Computed values

We ran r2SCAN on a neutral vacant platinum site in Au8Ba3Pt7 (space group P-62m) (Pt-rich limit) and found that its defect formation energy is 0.13 eV.